Computed values

compound & space group & theory & result \\
\hline
hexagonal YMgRh & P-62m, hexagonal & DFT-r2SCAN & occupation n_4d per Y atom 2.1; centre of gravity of the occupied Y 4d states with respect to the Fermi energy -2.30 eV; occupation n_4d per Rh atom 8.7; centre of gravity of the occupied Rh 4d states with respect to the Fermi energy -2.36 eV \\
tetragonal Cu2GeF6 & P42/mnm, tetragonal & DFT-r2SCAN & occupation n_3d per Cu atom 9.9; centre of gravity of the occupied Cu 3d states with respect to the Fermi energy -0.48 eV; occupation n_4s per Ge atom 0.5; centre of gravity of the occupied Ge 4s states with respect to the Fermi energy -11.82 eV; occupation n_4p per Ge atom 0.7; centre of gravity of the occupied Ge 4p states with respect to the Fermi energy -9.05 eV \\
TaMn2Ga5 & I4/mmm & DFT-r2SCAN & occupation n_5d per Ta atom 4.3; centre of gravity of the occupied Ta 5d states with respect to the Fermi energy -2.97 eV; occupation n_3d per Mn atom 5.8; centre of gravity of the occupied Mn 3d states with respect to the Fermi energy -2.55 eV; occupation n_4s per Ga atom 1.0; centre of gravity of the occupied Ga 4s states with respect to the Fermi energy -7.45 eV \\
rhombohedral EuTi(BO3)2 & R-3, rhombohedral & DFT-r2SCAN & occupation n_2p per B atom 1.0; occupied B 2p band centre relative to the VBM -7.79 eV; occupation n_2p per O atom 4.9; occupied O 2p band centre relative to the VBM -6.07 eV \\
monoclinic Hf2ZrPd4Sb4 & Pm, monoclinic & DFT-r2SCAN & occupation n_5d per Hf atom 3.0; centre of gravity of the occupied Hf 5d states with respect to the Fermi energy -2.80 eV; occupation n_4d per Zr atom 3.1; centre of gravity of the occupied Zr 4d states with respect to the Fermi energy -2.57 eV; occupation n_4d per Pd atom 9.3; centre of gravity of the occupied Pd 4d states with respect to the Fermi energy -3.72 eV \\
Zr6O & Pnma & DFT-r2SCAN & occupation n_4d per Zr atom 3.0; centre of gravity of the occupied Zr 4d states with respect to the Fermi energy -1.46 eV; occupation n_2p per O atom 4.8; centre of gravity of the occupied O 2p states with respect to the Fermi energy -7.08 eV \\
orthorhombic Y3CuAu2Cd2In & Amm2, orthorhombic & DFT-r2SCAN & occupation n_4d per Cd atom 9.9; centre of gravity of the occupied Cd 4d states with respect to the Fermi energy -8.98 eV; occupation n_5s per In atom 1.3; centre of gravity of the occupied In 5s states with respect to the Fermi energy -5.83 eV; occupation n_5p per In atom 2.7; centre of gravity of the occupied In 5p states with respect to the Fermi energy -2.53 eV \\
rhombohedral Zn2GeO4 & - & DFT-r2SCAN & occupation n_3d per Zn atom 9.9; occupied Zn 3d band centre relative to the VBM -3.89 eV; occupation n_4s per Ge atom 0.5; occupied Ge 4s band centre relative to the VBM -7.31 eV; occupation n_4p per Ge atom 1.0; occupied Ge 4p band centre relative to the VBM -4.11 eV \\
monoclinic Rb2KLaBr6 & P21/c, monoclinic & r2SCAN+rVV10 & occupation n_4p per Rb atom 6.0; occupied Rb 4p band centre relative to the VBM -8.74 eV; occupation n_3p per K atom 6.0; occupied K 3p band centre relative to the VBM -11.39 eV; occupation n_5d per La atom 1.6; occupation n_4f per La atom 0.2 \\
cubic V4SiTe8 & F-43m, cubic & r2SCAN+rVV10 & occupation n_3d per V atom 3.9; centre of gravity of the occupied V 3d states with respect to the Fermi energy -1.65 eV; occupation n_3p per Si atom 2.5; occupation n_5s per Te atom 1.8; centre of gravity of the occupied Te 5s states with respect to the Fermi energy -11.46 eV; occupation n_5p per Te atom 4.4 \\
tetragonal Rh2ZrGa & I4/mmm, tetragonal & DFT-r2SCAN & occupation n_4d per Rh atom 8.3; centre of gravity of the occupied Rh 4d states with respect to the Fermi energy -3.00 eV; occupation n_4d per Zr atom 2.9; centre of gravity of the occupied Zr 4d states with respect to the Fermi energy -3.25 eV; occupation n_4s per Ga atom 1.2; centre of gravity of the occupied Ga 4s states with respect to the Fermi energy -7.32 eV \\
orthorhombic W7Mo5 & Cmmm, orthorhombic & DFT-r2SCAN & occupation n_5d per W atom 4.9; centre of gravity of the occupied W 5d states with respect to the Fermi energy -3.18 eV; occupation n_4d per Mo atom 5.2; centre of gravity of the occupied Mo 4d states with respect to the Fermi energy -3.06 eV \\
orthorhombic PdAuAl & Cmcm, orthorhombic & DFT-r2SCAN & occupation n_4d per Pd atom 9.4; centre of gravity of the occupied Pd 4d states with respect to the Fermi energy -3.31 eV; occupation n_5d per Au atom 9.6; centre of gravity of the occupied Au 5d states with respect to the Fermi energy -5.42 eV; occupation n_3p per Al atom 2.3; centre of gravity of the occupied Al 3p states with respect to the Fermi energy -4.61 eV \\
tetragonal Nb2FeIn & P4/mmm, tetragonal & DFT-r2SCAN & occupation n_5p per In atom 2.3; centre of gravity of the occupied In 5p states with respect to the Fermi energy -3.15 eV \\
half-Heusler HoAuPb & - & DFT-r2SCAN & occupation n_5d per Ho atom 2.1; centre of gravity of the occupied Ho 5d states with respect to the Fermi energy -2.92 eV; occupation n_5d per Au atom 9.5; centre of gravity of the occupied Au 5d states with respect to the Fermi energy -5.60 eV; occupation n_6s per Pb atom 1.6; centre of gravity of the occupied Pb 6s states with respect to the Fermi energy -9.21 eV \\
monoclinic Li7Sn3 & P21/m, monoclinic & DFT-r2SCAN & occupation n_5s per Sn atom 1.5; centre of gravity of the occupied Sn 5s states with respect to the Fermi energy -7.32 eV; occupation n_5p per Sn atom 3.7; centre of gravity of the occupied Sn 5p states with respect to the Fermi energy -2.09 eV \\
tetragonal MgTiPdIn & P4mm, tetragonal & DFT-r2SCAN & occupation n_5p per In atom 2.7; centre of gravity of the occupied In 5p states with respect to the Fermi energy -3.13 eV \\
orthorhombic IrPtZn6 & Fmmm, orthorhombic & DFT-r2SCAN & occupation n_5d per Ir atom 8.6; centre of gravity of the occupied Ir 5d states with respect to the Fermi energy -2.55 eV; occupation n_5d per Pt atom 9.3; centre of gravity of the occupied Pt 5d states with respect to the Fermi energy -3.65 eV; occupation n_3d per Zn atom 10; centre of gravity of the occupied Zn 3d states with respect to the Fermi energy -7.68 eV \\
Tl2CaP4O12 & I-4 & DFT-r2SCAN & occupation n_6s per Tl atom 1.9; occupied Tl 6s band centre relative to the VBM -2.06 eV; occupation n_6p per Tl atom 0.5; occupied Tl 6p band centre relative to the VBM -3.40 eV; occupation n_3p per P atom 1.1; occupied P 3p band centre relative to the VBM -6.00 eV \\
tetragonal ScMg2ZrAg2Au2 & P-4m2, tetragonal & DFT-r2SCAN & occupation n_3d per Sc atom 2.0; centre of gravity of the occupied Sc 3d states with respect to the Fermi energy -1.98 eV; occupation n_4d per Zr atom 3.4; centre of gravity of the occupied Zr 4d states with respect to the Fermi energy -2.16 eV; occupation n_4d per Ag atom 9.8; centre of gravity of the occupied Ag 4d states with respect to the Fermi energy -5.34 eV \\
tetragonal Cu4MnS4 & I-42m, tetragonal & DFT-r2SCAN & occupation n_3d per Cu atom 9.6; centre of gravity of the occupied Cu 3d states with respect to the Fermi energy -2.47 eV; occupation n_3d per Mn atom 5.5; centre of gravity of the occupied Mn 3d states with respect to the Fermi energy -2.95 eV; occupation n_3p per S atom 4.9; centre of gravity of the occupied S 3p states with respect to the Fermi energy -4.15 eV \\
monoclinic Sr11Cd6Sb12 & C2/m, monoclinic & r2SCAN+rVV10 & occupation n_4d per Cd atom 10; occupied Cd 4d band centre relative to the VBM -9.21 eV; occupation n_5s per Sb atom 1.8; occupied Sb 5s band centre relative to the VBM -8.93 eV; occupation n_5p per Sb atom 4.7; occupied Sb 5p band centre relative to the VBM -1.96 eV \\
orthorhombic BaPd3Al5 & Cmcm, orthorhombic & DFT-r2SCAN & occupation n_5p per Ba atom 6.0; centre of gravity of the occupied Ba 5p states with respect to the Fermi energy -13.42 eV; occupation n_4d per Pd atom 9.4; centre of gravity of the occupied Pd 4d states with respect to the Fermi energy -3.87 eV; occupation n_3p per Al atom 2.2; centre of gravity of the occupied Al 3p states with respect to the Fermi energy -3.30 eV \\
rhombohedral Fr6SnBr8 & R-3, rhombohedral & r2SCAN+rVV10 & occupation n_5s per Sn atom 2.0; occupied Sn 5s band centre relative to the VBM -4.66 eV; occupation n_5p per Sn atom 1.4; occupation n_4p per Br atom 5.7; occupied Br 4p band centre relative to the VBM -1.53 eV \\
monoclinic Na5UO5 & C2/m, monoclinic & r2SCAN+U & occupation n_6d per U atom 1.7; occupied U 6d band centre relative to the VBM -3.76 eV; occupation n_5f per U atom 2.6; occupied U 5f band centre relative to the VBM -1.47 eV; occupation n_2p per O atom 5.0; occupied O 2p band centre relative to the VBM -2.67 eV \\
trigonal La2RhGe6 & P-3m1, trigonal & DFT-r2SCAN & occupation n_5d per La atom 2.2; centre of gravity of the occupied La 5d states with respect to the Fermi energy -3.58 eV; occupation n_4f per La atom 0.3; centre of gravity of the occupied La 4f states with respect to the Fermi energy -1.61 eV; occupation n_4d per Rh atom 8.4; centre of gravity of the occupied Rh 4d states with respect to the Fermi energy -3.01 eV \\
tetragonal GeAs & - & DFT-r2SCAN & occupation n_4s per Ge atom 1.6; centre of gravity of the occupied Ge 4s states with respect to the Fermi energy -8.25 eV; occupation n_4p per Ge atom 2.4; occupation n_4s per As atom 1.6; centre of gravity of the occupied As 4s states with respect to the Fermi energy -11.03 eV; occupation n_4p per As atom 3.4 \\
orthorhombic La2CoO5 & Pnma, orthorhombic & r2SCAN+U & occupation n_5d per La atom 1.1; centre of gravity of the occupied La 5d states with respect to the Fermi energy -2.32 eV; occupation n_4f per La atom 0.2; centre of gravity of the occupied La 4f states with respect to the Fermi energy -1.30 eV; occupation n_3d per Co atom 6.8; centre of gravity of the occupied Co 3d states with respect to the Fermi energy -4.48 eV \\
monoclinic AgB2AsO6 & C2/c, monoclinic & r2SCAN+rVV10 & occupation n_4d per Ag atom 9.9; occupied Ag 4d band centre relative to the VBM -1.96 eV; occupation n_2p per B atom 1.1; occupied B 2p band centre relative to the VBM -6.86 eV; occupation n_4s per As atom 0.6; occupied As 4s band centre relative to the VBM -9.86 eV \\
NH4PdCl3 & P-4m2 & DFT-r2SCAN & occupation n_2p per N atom 4.2; occupied N 2p band centre relative to the VBM -8.74 eV; occupation n_1s per H atom 0.5; occupied H 1s band centre relative to the VBM -8.73 eV; occupation n_4d per Pd atom 8.7; occupied Pd 4d band centre relative to the VBM -2.42 eV \\
monoclinic BaIn2P2 & P2/m, monoclinic & r2SCAN+rVV10 & occupation n_5p per Ba atom 6.0; occupied Ba 5p band centre relative to the VBM -13.61 eV; occupation n_5s per In atom 1.1; occupied In 5s band centre relative to the VBM -5.86 eV; occupation n_5p per In atom 1.8; occupation n_3p per P atom 4.2 \\
monoclinic RaZr(AsO4)2 & C2/m, monoclinic & DFT-r2SCAN & occupation n_4d per Zr atom 1.7; occupied Zr 4d band centre relative to the VBM -3.25 eV; occupation n_4s per As atom 0.5; occupied As 4s band centre relative to the VBM -7.89 eV; occupation n_4p per As atom 1.2; occupied As 4p band centre relative to the VBM -4.27 eV \\